We ran r²SCAN on CaIr2Si2 in P4/nmm and found that its volume-normalised absorption cross-section of a small spherical particle in water over 400–700 nm is 20 μm²/μm³ and its volume-normalised absorption cross-section of a small spherical particle in water over 700–1350 nm is 5.8 μm²/μm³.